1. NaCaTiTaO6 (Pc): r2SCAN meta-GGA bulk elastic modulus 161 GPa
2. double perovskite Ba2ZnUO6: r2SCAN+U bulk elastic modulus 123 GPa
3. CaCrF5 (C2/c): r2SCAN+U bulk elastic modulus 81 GPa
4. K2MnSe2 (Ibam): r2SCAN meta-GGA bulk elastic modulus 24 GPa
5. CeVO4F (Pnma): r2SCAN+U bulk elastic modulus 90 GPa
6. Ba2AuBi (Fm-3m): r2SCAN+rVV10 bulk elastic modulus 35 GPa
7. Sc4P3S (I4/mmm): r2SCAN meta-GGA bulk elastic modulus 105 GPa
8. Bi2FeGaO6 (R3): r2SCAN+U bulk elastic modulus 113 GPa
9. Pr2Ni3Si5 (Ibam): r2SCAN meta-GGA bulk elastic modulus 133 GPa
10. Na2Ti2As2O (I4/mmm): r2SCAN meta-GGA bulk elastic modulus 67 GPa
11. Ti4Ni3 (R-3): r2SCAN meta-GGA bulk elastic modulus 152 GPa
12. Na10SrSn12 (I-43m): r2SCAN+rVV10 bulk elastic modulus 24 GPa
13. Ho3VO6 (R-3): r2SCAN+U bulk elastic modulus 167 GPa
14. SrAu3Al4 (P4/mmm): r2SCAN meta-GGA bulk elastic modulus 90 GPa
15. MnFeAl4 (P4/mmm): r2SCAN meta-GGA bulk elastic modulus 116 GPa
16. Hg4Se3S (P3221): r2SCAN+rVV10 bulk elastic modulus 25 GPa
17. RbLaCdTe3 (Cmcm): r2SCAN+rVV10 bulk elastic modulus 20 GPa
18. Pd7AuAs2 (I4/mmm): r2SCAN meta-GGA bulk elastic modulus 158 GPa
19. CuHg2AlS4 (I-4): r2SCAN meta-GGA bulk elastic modulus 71 GPa
20. Y4NiMnCr2O12 (P-1): r2SCAN meta-GGA bulk elastic modulus 202 GPa
21. ditantalum nitride (Ta2N) (P-31m): r2SCAN meta-GGA bulk elastic modulus 302 GPa [lab value: Ta2N (phase not stated): bulk modulus 360 GPa]
22. Ti3In2 (R-3m): r2SCAN meta-GGA bulk elastic modulus 98 GPa
23. calcium metasilicate (CaSiO3) (P21/c): r2SCAN meta-GGA bulk elastic modulus 99 GPa [lab value: CaSiO3 (perovskite, Pm-3m): bulk modulus 246 GPa (298 K, extrapolated to zero pressure (unquenchable phase), K0' fixed at 4, XRD compression)]
24. scandium monotelluride (ScTe) (Fm-3m): r2SCAN meta-GGA bulk elastic modulus 68 GPa